First-principles data

When the reaction Si-H* + Hf(NMe2)4 → Si-Hf(NMe2)3* + HNMe2 (Hf(NMe2)4 = tetrakis(dimethylamido)hafnium) on 4H-SiC(0001), with one H on each top Si atom (0.98 nm² cell) is calculated with rev-vdW-DF2//r2SCAN+rVV10 (remark: r2SCAN+rVV10 missed its lab check on barriers; from a constrained structure, not a true saddle; on the hexagonally stacked one of this polytype's two terraces), the activation barrier (from the adsorbed state) is 0.91 eV and the transition-state energy (relative to the separated reactants) is 0.35 eV. When the etch step F2(g) → F (on a further Si and a further Si) + F (on the site's neighbour Si), with the surface's Si-Si parted (the first reaction of F2 near the Si-Si dimer bond of (*Si)2(*SiF)SiF; biaxially strained by -2%) on (2×1)-reconstructed Si(100) surface with each dimer atom capped by a single F (supercell cross-section 1.14 nm²) is calculated with r2SCAN+rVV10 (remark: this method missed its lab check on barriers; another bond may react more easily; no saddle was found), the activation barrier (from the start of the path) is 0.00 eV. We ran HSE06-D3(BJ)//r2SCAN+rVV10 with a ωB97M-V cluster correction on the etch step (*Ge)GeCl3 + Cl(g) → *Ge• + GeCl4(g) (Cl• breaking the last Ge-Ge back bond; once the site has reacted with 2 Cl2) on mono-Cl-terminated Ge(100)-(2×1) (one Cl bonded to each dimer atom) (1.28 nm^2 surface supercell) (remark: r2SCAN+rVV10 missed its lab check on barriers; includes the strain of a crowded layer; semilocal DFT tends to lower or remove radicals' barriers) and found that its activation barrier (from the adsorbed state) is 0.51 eV. When the reaction N-BCl2* + N2H4 → N-BCl(NHNH2)* + HCl (co-reactant's ligand exchange; following N-H* + BCl3 → N-BCl2* + HCl; the grafted B is bonded to one NH of the surface) on β-Si₃N₄(0001), surface coverage 6.0 NH₂ nm⁻² and 6.0 NH nm⁻² (periodic surface cell, 1.50 nm²) is calculated with r2SCAN+rVV10 (remark: this method missed its lab check on barriers), the activation barrier (from the adsorbed state) is 0.57 eV, the transition-state energy (relative to the separated reactants) is -0.59 eV, the reverse barrier (from the adsorbed products) is 0.12 eV and the overall barrier (largest rise from any state to a later one, desorption included) is 0.87 eV. We ran HSE06-D3(BJ)//r2SCAN+rVV10 on the reaction O-H* + InEt3 → O-InEt2* + C2H6 (first ligand exchange) on hydroxylated ZnO (wurtzite) (0001), 5.6 bridging OH/nm^2 (periodic surface cell, 1.08 nm²) (remark: r2SCAN+rVV10 missed its lab check on barriers; the polar slab has an unscreened field) and found that its activation barrier (from an intermediate) is 0.90 eV, its transition-state energy (relative to the separated reactants) is -1.33 eV and its reverse barrier (from the adsorbed products) is 1.22 eV. When the reaction EtSH → SEt* + H* (by S-H scission; EtSH = ethanethiol) on amorphous Al2O3 with 7.2 OH per nm² (1.11 nm² cell) is calculated with ωB97M-V//r2SCAN+rVV10 (remark: r2SCAN+rVV10 missed its lab check on barriers; one patch of a glass that a learned potential made; the slab has a lower form), the activation barrier (from the adsorbed state) is 0.80 eV and the transition-state energy (relative to the separated reactants) is -0.06 eV. When the etch step (*O)3Si(OH) + HF(g) + HF(g) → (*O)2SiF(OH) + *OH + HF(g) (HF breaking the Si-O back bond, with a second HF as the proton's relay) on amorphous SiO₂ surface bearing 4.1 OH per square nanometre (1.45 nm² cell, Si site starting with 1.59, 1.61, 1.64 and 1.65 Å bonds to O) is calculated with RPBE//r2SCAN+rVV10 (remark: r2SCAN+rVV10 missed its lab check on barriers; one patch of a glass that a learned potential made; one site of one small amorphous model; the saddle covers only part of the step; the surface is metastable, as it has a lower form), the activation barrier (from the adsorbed state) is 1.39 eV, the transition-state energy (relative to the separated reactants) is 0.63 eV and the reverse barrier (from the adsorbed products) is 0.38 eV. When the reaction PH3(g) → PH2* + H* (dissociative adsorption) at the two atoms of one dimer (bare Si and bare Si) on clean Si₀.₇₅Ge₀.₂₅(001)-(2×1) surface (periodic surface cell, 2.41 nm²) is calculated with r2SCAN+rVV10 (remark: this method missed its lab check on barriers; one random arrangement of the alloy), the activation barrier (from the adsorbed state) is 0.87 eV, the transition-state energy (relative to the separated reactants) is -0.54 eV and the reverse barrier is 1.80 eV. When the reaction C4H9* → C4H8 + H* at a full inhibitor layer of butanethiol (bound by BuSH → C4H9* + S* + ½ H2; 2.7 per nm²) on bare W(110) (1.48 nm² cell) is calculated with rev-vdW-DF2//r2SCAN+rVV10 (remark: r2SCAN+rVV10 missed its lab check on layers' densities and losses), the activation barrier is 0.27 eV, the reaction energy (to the adsorbed products) is -0.01 eV, the reaction energy (to the separated products) is 1.12 eV and the desorption energy of the gaseous product is 1.13 eV. We ran rev-vdW-DF2//r2SCAN+rVV10 on the reaction N-AlEt2* + H → N-AlEt* + C2H6 (ligand's removal by a hydrogen atom; following N-H* + AlEt3 → N-AlEt2* + C2H6; the grafted Al is bonded to one N and one NH2 of the surface) on AlN (10-10) surface, NH₂:Al = 1:1 and H:N = 1:1 in the top layer, NH₂ on Al and H on N (periodic surface cell, 0.93 nm²) (remark: not checked against measurements) and found that its activation barrier (from the adsorbed state) is 0.50 eV, its transition-state energy (relative to the separated reactants) is 0.29 eV, its reverse barrier (from the adsorbed products) is 2.04 eV and its overall barrier (largest rise from any state to a later one, desorption included) is 0.50 eV. When the ligand transfer F* + Ga(NMe2)3 → NMe2* + GaF(NMe2)2, which hands NMe2 to a top Hf atom (originally bonded to 5 F and 1 O) on amorphous HfO2 with 6.7 F per nm² (1.19 nm² cell) is calculated with ωB97M-V//r2SCAN+rVV10 (remark: r2SCAN+rVV10 missed its lab check on barriers; a higher saddle may lie on the way; a lower path may exist; one patch of a glass that a learned potential made; the surface is metastable, as it has a lower form), the activation barrier (from the adsorbed state) is 1.96 eV, the transition-state energy (relative to the separated reactants) is -0.60 eV and the reverse barrier (from the adsorbed products) is 0.48 eV. When the reaction BuSH → SH* + C4H9* (BuSH = butanethiol) on bare tantalum(110) (simulation cell cross-section 1.23 nm²) is calculated with r2SCAN+rVV10 (remark: this method missed its lab check on barriers; a lower path may exist), the activation barrier (from the adsorbed state) is 0.45 eV and the transition-state energy (relative to the separated reactants) is -1.63 eV.